Ru2PdNiSiGe3 (P1, No. 1), P1 configuration, 17% heteroatomic pairs
functional: N12
remark: doubtful: it includes the strain energy of another functional's geometry
formation energy: -0.51 eV/atom